DFT results

| crystal | space group | functional | result | observed |
|---|---|---|---|---|
| B2 SrO | - | GW (G0W0 from r²SCAN) | calculated least direct gap 5.12 eV; quasiparticle weight at valence top 0.77; quasiparticle weight at conduction bottom 0.84; calculated band gap with spin-orbit coupling 5.05 eV; calculated least direct gap with spin-orbit coupling 5.10 eV | SrO (Fm-3m): band gap = 5.7 eV; SrO (phase not stated): smallest direct gap = 5.79 eV (2 K, at X) |
| SrS$_{2}$O$_{6}$ | #146 | HSE06 | calculated least direct gap 7.24 eV; calculated band gap with spin-orbit coupling 6.93 eV | - |
| InTaO4 | I41md | HSE06 | calculated least direct gap 4.39 eV; calculated band gap with spin-orbit coupling 4.38 eV; calculated least direct gap with spin-orbit coupling 4.38 eV | - |
| Li$_{5}$Ce$_{5}$Si$_{4}$N$_{12}$ | #117 | HSE06 | calculated least direct gap 2.36 eV | - |
| Na$_{4}$Au$_{2}$SbP | #38 | HSE06 | calculated least direct gap 0.75 eV; calculated band gap with spin-orbit coupling 0.61 eV; calculated least direct gap with spin-orbit coupling 0.65 eV | - |
| LiIn$_{2}$PuBr$_{6}$ | #148 | HSE06 | calculated least direct gap 2.91 eV | - |
| Hf$_{3}$TeBr$_{7}$ | #8 | HSE06 | calculated least direct gap 1.07 eV; calculated band gap with spin-orbit coupling 0.94 eV | - |
| HgBeSe$_{2}$ | #115 | r2SCAN | calculated least direct gap 0.97 eV; calculated band gap with spin-orbit coupling 0.88 eV | - |
| Ba2YCoO5 | P21 | HSE06 | calculated least direct gap 3.37 eV | - |
| CaLaMnTiO$_{6}$ | #7 | HSE06 | calculated least direct gap 2.37 eV | - |
| MgMn6(PO4)6 | P1 | r²SCAN+U | calculated least direct gap 0.87 eV | - |
| FeIn$_{2}$Se$_{4}$ | #82 | HSE06 | calculated least direct gap 2.14 eV | - |